Q: What does r²SCAN give for the (110) facet of Fe₅Sb₄ (I4/m) (film thickness 13.1 Å)?
A: The density of electronic states g(E) within roughly 0.2 eV on either side of the Fermi level is 0.599 states/eV per atom, the spin polarisation near the Fermi level is -22.40 % and the largest atomic spin magnetic moment is 2.654 μ_B.

Task: estimate the LDA result for the neutral F vacancy (VF) (site 2 of 3) in Li₂MoOF₅ (Cm) (27 atoms per supercell, pure elements as reference) (remark: doubtful: it includes the strain energy of another functional's geometry).
Answer: energy of formation 5.73 eV

Q: What does r²SCAN give for a Ni atom occupying a Ti lattice site (NiTi) in SrTiO₃ (Imma) (1-in-6 replacement)?
A: The unit cell dimension a is 5.487 Å, the lattice parameter b is 7.758 Å, the c-axis length is 5.488 Å, the avg. dopant–NN distance (6 neighbors) is 1.893 Å and the relative variation of the volume per atom is -1.985 %.

Q: What does HISS give for HfNi₂Si₂ (P4/nmm)?
A: The density of electronic states g(E) within roughly 0.4 eV on either side of the Fermi level is 0.308 states/eV per atom.

Task: estimate the PET-OMat-S (machine-learned potential) result for the (001) surface of B19 WIr (Pmma) (9.6 Å film).
Answer: surface energy γ 2.46 J/m2

Task: estimate the HSE06 result for a (11-20) film of Zr2WVC4 (about 8 Å thick).
Answer: workfunction 3.53 eV

Q: What does LDA give for a Si atom occupying a Sb lattice site (SiSb) (next to 4 Ga) in ordered Ga₀.₆Al₀.₄P₀.₆Sb₀.₄ (R3m) (1-in-8 replacement) (remark: doubtful: it includes the strain energy of another functional's geometry)?
A: The substitution energy is 0.19 eV.

Task: estimate the HSE12+SOC result for ordered YTa₀.₅Nb₀.₅N₂O (Pm) (remark: doubtful).
Answer: average electron effective mass 1.06 m_e

Q: What does MS0 give for the (112̄0) facet of BaCdOPo (P6₃mc) (film thickness 11.1 Å) (remark: doubtful: it includes the strain energy of another functional's geometry)?
A: The surface energy γ is 0.30 J/m2.

Task: estimate the PBEsol result for the (110) facet of ScPd₅Zn₄ (P4/mmm) (film thickness 4.5 Å).
Answer: surface energy γ 1.30 J/m2

Q: What does rMS-RPBEl give for a Hg atom occupying a Tl lattice site (HgTl) in Pd₃TlH (Pm3̄m) (1-in-7 replacement) (remark: doubtful: the average over energy may be far from the value at the Fermi level itself, and can even change the other way)?
A: The density of electronic states g(E) within roughly 0.4 eV on either side of the Fermi level is 0.324 states/eV per atom.

Q: What does BEEF-vdW give for LaZn₄ (Cmcm)?
A: The density of electronic states g(E) within roughly 0.4 eV on either side of the Fermi level is 0.645 states/eV per atom.